formula & symmetry & method & result \\
\hline
Sr$_2$La$_2$CuTi$_3$O$_{12}$ & P4/mmm, tetragonal & hybrid DFT (HSE06) & maximum absolute site-projected moment within Cu spheres 0.67 μ_B \\
Ba$_2$AgUO$_6$ & C2/m, monoclinic & hybrid DFT (HSE06) & maximum absolute site-projected moment within Ag spheres 0.48 μ_B; maximum absolute site-projected moment within O spheres 0.11 μ_B \\
Cu3O2(AsO4) & Cmc21 & hybrid DFT (HSE06) & maximum absolute site-projected moment within Cu spheres 0.76 μ_B \\
Ca2LaCu2GaO7 & Ima2 & hybrid DFT (HSE06) & maximum absolute site-projected moment within Cu spheres 0.69 μ_B \\
RbCuScBr$_6$ & P1, triclinic & hybrid DFT (HSE06) & maximum absolute site-projected moment within Cu spheres 0.57 μ_B \\
Tl$_2$NiCl$_3$F & Immm, orthorhombic & hybrid DFT (HSE06) & maximum absolute site-projected moment within Ni spheres 1.69 μ_B \\
Rb3CdF6 & P21/c & hybrid DFT (HSE06) & maximum absolute site-projected moment within Cd spheres 0.23 μ_B; maximum absolute site-projected moment within F spheres 0.22 μ_B \\
RaV$_2$F$_6$ & P$\bar{3}$1m, trigonal & hybrid DFT (HSE06) & maximum absolute site-projected moment within V spheres 2.29 μ_B \\
Li6FeBr8 & I4/mmm & hybrid DFT (HSE06) & maximum absolute site-projected moment within Fe spheres 3.65 μ_B \\
Fr$_5$OsO$_6$ & C2/m, monoclinic & hybrid DFT (HSE06) & maximum absolute site-projected moment within Os spheres 0.42 μ_B \\
VS$_2$F$_5$ & P1, triclinic & hybrid DFT (HSE06) & maximum absolute site-projected moment within V spheres 0.75 μ_B; maximum absolute site-projected moment within S spheres 0.12 μ_B \\
RbBaF$_6$ & Pm$\bar{3}$, cubic & hybrid DFT (HSE06) & maximum absolute site-projected moment within F spheres 0.48 μ_B \\